| Formula | Space group | Case | measured | Theory | Remark | Formation energy [eV/atom] |
|---|---|---|---|---|---|---|
| monoclinic CoNi3Ge4 | Pm | - | - | r2SCAN | doubtful: it includes the strain energy of another functional's geometry | -0.24 |
| monoclinic Hf2PtNiSi2 | P21/m | - | - | MACE-MPA-0 (machine-learned potential) | - | -0.99 |
| Sc2InN3 | P-3m1 | - | - | PBEsol | - | -1.29 |
| monoclinic Pd3CoB4 | Pm | - | - | r2SCAN | doubtful: it includes the strain energy of another functional's geometry | -0.03 |
| hexagonal HfAg3 | P63/mmc | - | - | r2SCAN | - | 0.19 |
| ZrNbCN | R3m | - | - | PBE | - | -1.12 |
| orthorhombic GeSi4C4Sn | Imm2 | - | - | r2SCAN | doubtful: it includes the strain energy of another functional's geometry | 0.20 |
| cubic BaSnO3 | Pm-3m | started as Pmmm | - | PBEsol | - | -2.26 |
| monoclinic CdHg2S3 | Cm | - | - | r2SCAN | doubtful: it includes the strain energy of another functional's geometry | -0.39 |
| double perovskite Ba2ScNbO6 | - | - | - | LDA | - | -3.54 |
| WNbSiGe | Pmm2 | - | - | PBEsol | - | -0.17 |
| tetragonal BaZn2PAs | P4mm | - | - | BLYP | doubtful: it includes the strain energy of another functional's geometry | -0.67 |
| LiC12 | P6/mmm | - | - | LDA | - | -0.02 |
| tetragonal Zn4GeSiO8 | I-4 | - | - | PBE | doubtful: it includes the strain energy of another functional's geometry | -1.72 |
| trigonal Sn2Re2S7Se | P3m1 | - | - | PBE+D3(BJ) | - | -0.25 |
| hexagonal BeHg2SiC2 | P-6m2 | - | - | LDA | doubtful: it includes the strain energy of another functional's geometry | 0.69 |
| Cs4CaPb3Br12 | Im-3m | - | - | LDA | doubtful: it includes the strain energy of another functional's geometry | -1.68 |
| fluorite-type SnO2 | - | - | SnO2 (tetragonal, P42/mnm): formation enthalpy -581 kJ/mol (293 K) | PBE | - | -1.32 |
| K2AuInI6 | P4/mmm | - | - | PBE | - | -0.85 |
| GaB5N3As3 | Cm | - | - | PET-OMAD-S (machine-learned potential) | - | -0.10 |
| orthorhombic LiGe2C4 | Amm2 | - | - | PBEsol | doubtful: it includes the strain energy of another functional's geometry | 0.61 |
| MgB2C2 | Pnnm | - | - | PBE | doubtful: it includes the strain energy of another functional's geometry | -0.19 |
| trigonal Ti3ReS5Se3 | P3m1 | - | - | optB88-vdW | - | -1.15 |
| rhombohedral Al3InGaN5 | R3m | - | - | r2SCAN+rVV10 | - | -0.87 |
| monoclinic ZrSiO4 | P2 | - | ZrSiO4 (zircon, I41/amd): formation enthalpy -2034.2 kJ/mol (298 K) | SevenNet-0+D3(BJ) (machine-learned potential) | - | -2.96 |
| Dy9Mn7Au14 | I4mm | - | - | PBE | - | -0.32 |
| rhombohedral InGaSbAs | R3m | - | - | MACE-MPA-0 (machine-learned potential) | - | -0.14 |
| trigonal HfSSe | P3m1 | P3m1 ordering, 25% unlike pairs | - | LDA | doubtful: it includes the strain energy of another functional's geometry | -1.51 |
| cubic Ge2Si | Fm-3m | - | - | PET-OMat-S (machine-learned potential) | - | 0.37 |
| In5NP3As | Cc | Cc order with 47% unlike pairs | - | PBEsol | doubtful: it includes the strain energy of another functional's geometry | -0.09 |
| Hg8S4Te3Se | P3m1 | - | - | PBEsol | doubtful: it includes the strain energy of another functional's geometry | -0.15 |
| BaAl2HfO6 | R32 | - | - | PBEsol | - | -2.96 |